Calculated properties

Compound	System	Method	Remark	Result
LiGa(111)/V2AlC(0001) interface	-	r²SCAN+rVV10	-	work of separation 2.40 J/m²; shortest distance across 2.46 Å; contact potential -1.80 eV
β-(Al0.75Ga0.25)2O3–β-AlIn0.25Ga0.75O3 heterointerface, pseudomorphic on β-AlGaO3(010)	-	a dielectric-dependent hybrid+SOC	this method failed a lab check: barrier for holes	hole barrier from the first layer into the second -0.056 eV
Si in place of Ga at the interface of Pd(001) on GaAs(001)	1.56×10¹⁴ per cm²	DFT-HSE06	the reference site may not be converged; a lone dopant may differ; an idealized interface; the same calculation in r2SCAN failed its lab check on Si and Ge	segregation energy (from the interior of GaAs) -1.89 eV
a-HfSiO4 with a crystalline Ni3Ti overlayer, with 7 interfacial O atoms per nm²	-	DFT-r2SCAN	a learned potential made the glass; this method failed its lab check	effective work function 4.646 eV
Fm-3m GeTe(111) on R-3 BaSnF6(11-20)	-	r²SCAN+rVV10	-	work of separation 0.21 J/m²; shortest distance across 2.78 Å; interface dipole 0.01 eV
XeF2(101)/SrO(100) interface	-	r²SCAN+rVV10	-	work of separation 0.45 J/m²; shortest distance across 2.56 Å; interface dipole 1.32 eV
K0.5Ag0.5TaO3/BiScO3 on K0.5Ag0.5TaO3(001)	-	a dielectric-dependent hybrid+SOC	-	hole barrier from the first layer into the second -0.702 eV; theoretical first layer's gap 3.584 eV; theoretical second layer's gap 3.577 eV
6H-SiC(0001) covered by V2AlC	-	DFT-r2SCAN	-	interface energy 0.14 J/m²
Rh2S3(010)/As2Se3(010) stack	-	r²SCAN+rVV10 with HSE06 band edges	-	valence offset (film less substrate) 0.07 eV; conduction offset (film less substrate) -0.75 eV
a-Ta0.6Sc0.4O2.1/GaN	-	r²SCAN with hybrid band edges	a learned potential made the glass; this method failed a lab check: barrier for electrons	electron barrier 1.726 eV
a-HfO2 with a crystalline Mo3YN4 overlayer, with 7 interfacial O atoms per nm²	-	DFT-r2SCAN	a learned potential made the glass; this method failed its lab check	effective work function 3.914 eV
P-6m2 WN(0001) on Fd-3m Gd2Sn2O7(110)	-	r²SCAN+rVV10	this method failed a lab check: work of separation	work of separation 1.99 J/m²